First-principles data

Within PBEsol+DMFT, B19 TiPt (space group Pmma) (+1% biaxial strain in the (001) plane) is found to have a max. long-lived d moment (PM state) of 0.240 μB, a largest instantaneous d-shell magnetic moment of 1.616 μB and a quasiparticle mass enhancement of 1.215.
Within PBEsol+DMFT, BaTiO3 (space group R-3) (on the lattice of BaZrO3) is found to have a max. long-lived d moment (PM state) of 0.050 μB and a largest instantaneous d-shell magnetic moment of 1.179 μB.
Within PBEsol+DMFT, Ti2TaZrGe2 (space group P4mm) is found to have a max. long-lived d moment (PM state) of 0.271 μB, a largest instantaneous d-shell magnetic moment of 1.654 μB and a quasiparticle mass enhancement of 1.218.
dimanganese phosphide (Mn2P) (space group P4/nmm) was studied in PBEsol+DMFT (remark: not the ground state), where its max. long-lived d moment (PM state) equals 1.950 μB, its largest instantaneous d-shell magnetic moment equals 2.641 μB and its quasiparticle mass enhancement equals 3.950.
FeInSrF6 (space group P3m1) was studied in PBEsol+DMFT, where its max. long-lived d moment (PM state) equals 4.831 μB and its largest instantaneous d-shell magnetic moment equals 4.847 μB.
Within PBEsol+DMFT, AlCr (space group Pm-3m) (remark: not the ground state) is found to have a max. long-lived d moment (PM state) of 2.812 μB and a largest instantaneous d-shell magnetic moment of 3.220 μB.
Within PBEsol+DMFT, NbHf3C4 (space group Pmmm) is found to have a max. long-lived d moment (PM state) of 0.000 μB, a largest instantaneous d-shell magnetic moment of 1.640 μB and a quasiparticle mass enhancement of 1.019.
Ta4Nb (space group I4/mmm) (at the lattice parameters of NbW4) was studied in PBEsol+DMFT, where its max. long-lived d moment (PM state) equals 0.087 μB, its largest instantaneous d-shell magnetic moment equals 1.720 μB and its quasiparticle mass enhancement equals 1.021.